Crystal & Symmetry & Case & experiment & Functional & Remark & Result \\
\hline
Ta2SSe3 & Pm & - & - & PET-MAD-S 1.6 (machine-learned potential) & doubtful: it includes the strain energy of another functional's geometry & formation energy -0.99 eV atom⁻¹ \\
silver subfluoride (Ag2F) & P-3m1 & (11-20) surface, 4.6 Å film & - & PET-MAD-S 1.6 (machine-learned potential) & - & specific surface energy 0.78 J m⁻² \\
HfSSe & P3m1 & 2D sheet, 3 layers & - & DFT (LDA) & doubtful & ionization energy 5.92 eV \\
Ba2Si3Ge & Imm2 & (010) surface, 7.1 Å film & - & DFT-PBEsol & - & mean distance to the closest neighbouring atom 2.667 Å; extent of the slab's atomic coordinates along the surface normal 4.609 Å; shortest nearest-neighbor distance 2.339 Å \\
PtMo & - & (100)-cut slab, about 11 Å thick ({0001} on the underlying hexagonal axes), with Co for the outermost Mo & - & DFT-PBE & - & electronic density of states near the Fermi level (within about 0.2 eV) 1.061 states/eV per atom; near-E_F spin polarization -26.52 %; largest atomic spin magnetic moment 1.933 μB \\
WTiS₄ & Cm & - & - & r2SCAN+rVV10 & - & electronic density of states near the Fermi level (within about 0.4 eV) 0.280 states/eV per atom \\
ZrSeTe & P-3m1 & 2D sheet, 2 layers & - & DFT (LDA) & - & work function φ 5.21 eV \\
HgCd₃SeTe₃ & Cm & - & - & DFT (r2SCAN) & - & mean bond length at the Cd site for 4-fold coordination 2.796 Å; mean bond length at the Hg site for 4-fold coordination 2.812 Å \\
WVTaSi₆ & I4mm & (110) slab, 6.8 Å film & - & DFT-PBEsol & - & specific surface energy 2.42 J m⁻² \\
beta-SiC & - & (110) slab, 15.4 Å film, hydrogen-capped & - & HSE06@PBE & - & electron affinity χ 3.07 eV \\
CoFe & - & (110) film, about 8 Å thick, with Ti for the outermost Fe & - & DFT-PBEsol & - & net magnetization 1.08 μ_B/atom \\
PtPdGe2 & Pmn21 & - & - & AM05 & - & electronic density of states near the Fermi level (within about 0.2 eV) 0.254 states/eV per atom \\
Hf2SeS3 & Cm & - & - & DFT (LDA) & - & V/N 21.3 Å^3/atom \\
Sn₃SiGe₂C₆ & Cm & - & - & HSE06@PBE & - & theoretical E_g (direct) 2.413 eV \\
W₂NbTaS₈ & - & 2D sheet & - & DFT-PBE & - & electronic density of states near the Fermi level (within about 0.4 eV) 0.418 states/eV per atom \\
Bi2Se3 & Pnma & (100) surface, 17.5 Å film & bulk Bi2Se3 (phase not stated): band gap = 0.3 eV (direct) & HSE06@PBE & - & theoretical VBM–CBM gap 1.49 eV \\